| Formula | Symmetry | System | Method | Result | expt. |
|---|---|---|---|---|---|
| BiInTe | Pnma | - | vdW-DF-cx | calculated density 7.51 g/cm3; ΔE vs. competing phases 7 meV per atom | - |
| L12 titanium trialuminide | Pm-3m | - | r²SCAN | calculated density 3.46 g/cm3; ΔE vs. competing phases 33 meV per atom; E_coh 4.28 eV per atom; DOS(E_F) 0.55 per eV per atom | TiAl3 (I4/mmm): density = 3.4 g/cm³ |
| Zr6GaTe2 | P-62m | - | r²SCAN | calculated density 7.35 g/cm3; ΔE vs. competing phases -20 meV per atom; E_coh 5.30 eV per atom; DOS(E_F) 0.79 per eV per atom | - |
| MnNb3S6 | P6322 | - | r²SCAN | calculated density 4.73 g/cm3; ΔE vs. competing phases -16 meV per atom; E_coh 5.35 eV per atom; DOS(E_F) 0.33 per eV per atom | density = 4.78 g/cm³ (X-ray) |
| ZnScMo3O8 | Cc | - | r2SCAN+U | calculated density 5.54 g/cm3; ΔE vs. competing phases 63 meV per atom | - |
| iridium diboride (IrB2) | C2/m | - | r²SCAN | calculated density 12.62 g/cm3; E_coh 6.55 eV per atom; DOS(E_F) 0.362 per eV per atom | - |
| LaRuSi3 | I4mm | - | r²SCAN | calculated density 5.95 g/cm3; ΔE vs. competing phases 5 meV per atom; E_coh 5.57 eV per atom; DOS(E_F) 0.37 per eV per atom | - |
| La3Au4 | R-3 | - | r²SCAN | calculated density 11.11 g/cm3; ΔE vs. competing phases -12 meV per atom; E_coh 4.54 eV per atom; DOS(E_F) 0.72 per eV per atom | - |
| Cr3AlC2 | P63/mmc | - | r²SCAN | calculated density 5.26 g/cm3; ΔE vs. competing phases 34 meV per atom; E_coh 4.94 eV per atom; DOS(E_F) 0.59 per eV per atom | - |
| periodobenzene (C6I6) | P21/c | - | r2SCAN+rVV10 | calculated density 4.63 g/cm3; ΔE vs. competing phases 460 meV per atom; E_coh 4.12 eV per atom | - |
| Sc3InS6 | R3 | - | r2SCAN+rVV10 | calculated density 3.45 g/cm3; ΔE vs. competing phases 41 meV per atom; E_coh 5.19 eV per atom | - |
| Ce2FeIr3 | R-3m | - | r²SCAN | calculated density 14.14 g/cm3; ΔE vs. competing phases -27 meV per atom; E_coh 6.39 eV per atom; DOS(E_F) 1.09 per eV per atom | - |
| AgIn8 | I4/mmm | - | r²SCAN | calculated density 7.60 g/cm3; E_coh 2.43 eV per atom; DOS(E_F) 0.43 per eV per atom | - |
| Ta7Al14C18 | P1 | spin polarization neglected | r²SCAN | calculated density 7.07 g/cm3; E_coh 6.52 eV per atom; DOS(E_F) 0.138 per eV per atom | - |
| Ca2LaRuO6 | Pc | - | r²SCAN | calculated density 5.22 g/cm3; ΔE vs. competing phases -18 meV per atom; E_coh 5.86 eV per atom | - |
| Pm2InTe | Cmcm | - | r2SCAN+rVV10 | calculated density 7.26 g/cm3; ΔE vs. competing phases -15 meV per atom; DOS(E_F) 0.49 per eV per atom | - |
| NaCuO | I4/mmm | - | r²SCAN | calculated density 3.82 g/cm3; ΔE vs. competing phases -50 meV per atom; E_coh 3.71 eV per atom | - |
| In2Mo3O12 | Pbcn | - | r²SCAN | calculated density 3.74 g/cm3; ΔE vs. competing phases -38 meV per atom; E_coh 5.32 eV per atom | - |
| Ti2AlC MAX phase | P63/mmc | - | r²SCAN | calculated density 4.04 g/cm3; E_coh 5.94 eV per atom; DOS(E_F) 0.312 per eV per atom | density = 4.1 g/cm³ (211 MAX phase) |
| SrMg5 | Pmma | - | r²SCAN | calculated density 2.06 g/cm3; ΔE vs. competing phases 89 meV per atom; E_coh 1.71 eV per atom; DOS(E_F) 0.48 per eV per atom | - |
| Sc7Pt2Te2 | Imm2 | - | r2SCAN+rVV10 | calculated density 6.52 g/cm3; ΔE vs. competing phases 2 meV per atom; E_coh 5.31 eV per atom; DOS(E_F) 0.74 per eV per atom | - |
| BaSeF6 | P1 | - | r²SCAN | calculated density 4.57 g/cm3; ΔE vs. competing phases 21 meV per atom; E_coh 3.91 eV per atom | - |
| calcio-olivine (C2S) | - | - | r²SCAN | calculated density 2.98 g/cm3; ΔE vs. competing phases -24 meV per atom; E_coh 6.21 eV per atom | density = 2.969 g/cm³ (olivine, from X-ray cell) |
| Sc3Os2Tl | P4/mmm | - | r²SCAN | calculated density 10.74 g/cm3; ΔE vs. competing phases 6 meV per atom; E_coh 5.53 eV per atom; DOS(E_F) 0.42 per eV per atom | - |
| ordered Ge0.5Si0.5S2 | I-4 | - | r²SCAN | calculated density 2.72 g/cm3; ΔE vs. competing phases 9 meV per atom; E_coh 3.97 eV per atom | - |
| AgHgSbSe2 | P21/m | - | r2SCAN+rVV10 | calculated density 6.87 g/cm3; ΔE vs. competing phases 128 meV per atom; E_coh 2.49 eV per atom | - |
| CdI2-type hafnium(IV) selenide | - | - | optB88-vdW | calculated density 7.31 g/cm3 | density = 7.46 g/cm³ |
| TiMo7 | P4/mmm | - | r²SCAN | calculated density 9.57 g/cm3; ΔE vs. competing phases 5 meV per atom; E_coh 5.60 eV per atom; DOS(E_F) 0.49 per eV per atom | - |
| Hg2BeTe3 | Cc | - | r2SCAN+rVV10 | calculated density 7.33 g/cm3; ΔE vs. competing phases 17 meV per atom; E_coh 2.37 eV per atom | - |
| Y15GaGe16O56 | Cm | - | r²SCAN | calculated density 5.93 g/cm3; ΔE vs. competing phases 4 meV per atom; E_coh 6.04 eV per atom | - |
| Ruddlesden-Popper Eu3Ti2O7 | - | - | r²SCAN | calculated density 7.24 g/cm3; ΔE vs. competing phases 1 meV per atom; E_coh 6.39 eV per atom; DOS(E_F) 0.38 per eV per atom | - |
| Ca6VO8 | Fm-3m | - | r²SCAN | calculated density 3.36 g/cm3; ΔE vs. competing phases 32 meV per atom; E_coh 5.78 eV per atom | - |